Calculated properties

orthorhombic perovskite NaTaO<sub>3</sub> (Pnma), at 600 K by r2SCAN → ω at 50% κ<sub>ph</sub> accumulation 94 cm^-1, ω at 90% κ<sub>ph</sub> accumulation 378 cm^-1
Cm<sub>6</sub>HfO<sub>12</sub> (R-3), at 300 K by r2SCAN → ω at 50% κ<sub>ph</sub> accumulation 41 cm^-1, ω at 90% κ<sub>ph</sub> accumulation 104 cm^-1
Sr3AlSb3 (Cmce), at 300 K by r2SCAN+rVV10 → ω at 50% κ<sub>ph</sub> accumulation 31 cm^-1, ω at 90% κ<sub>ph</sub> accumulation 82 cm^-1
La<sub>2</sub>CoGeO<sub>6</sub> (P2<sub>1</sub>/c), at 600 K by r2SCAN+U → ω at 50% κ<sub>ph</sub> accumulation 54 cm^-1, ω at 90% κ<sub>ph</sub> accumulation 256 cm^-1
Sr<sub>3</sub>MgSi<sub>2</sub>O<sub>8</sub> (C2/c), at 600 K by r2SCAN → ω at 50% κ<sub>ph</sub> accumulation 83 cm^-1, ω at 90% κ<sub>ph</sub> accumulation 399 cm^-1
alpha-MoO<sub>3</sub> (Pnma), at 600 K by r2SCAN+rVV10 → ω at 50% κ<sub>ph</sub> accumulation 98 cm^-1, ω at 90% κ<sub>ph</sub> accumulation 829 cm^-1
Cs3Fe2S4 (Pnma), at 300 K by r2SCAN+rVV10 → ω at 50% κ<sub>ph</sub> accumulation 40 cm^-1, ω at 90% κ<sub>ph</sub> accumulation 167 cm^-1
LaYS<sub>3</sub> (Pnma), at 300 K by r2SCAN+rVV10 → ω at 50% κ<sub>ph</sub> accumulation 45 cm^-1, ω at 90% κ<sub>ph</sub> accumulation 167 cm^-1
CaGeF6 (R-3), at 300 K by r2SCAN → ω at 50% κ<sub>ph</sub> accumulation 43 cm^-1, ω at 90% κ<sub>ph</sub> accumulation 343 cm^-1
Na<sub>3</sub>LiWO<sub>5</sub> (P-1), at 300 K by r2SCAN → ω at 50% κ<sub>ph</sub> accumulation 52 cm^-1, ω at 90% κ<sub>ph</sub> accumulation 215 cm^-1
HfZr<sub>2</sub>Pt<sub>4</sub>Sb<sub>4</sub> (I-42m), at 300 K by r2SCAN → ω at 50% κ<sub>ph</sub> accumulation 41 cm^-1, ω at 90% κ<sub>ph</sub> accumulation 94 cm^-1
BiGa<sub>2</sub>Al(BO<sub>3</sub>)<sub>4</sub> (C2), at 600 K by r2SCAN → ω at 50% κ<sub>ph</sub> accumulation 79 cm^-1, ω at 90% κ<sub>ph</sub> accumulation 261 cm^-1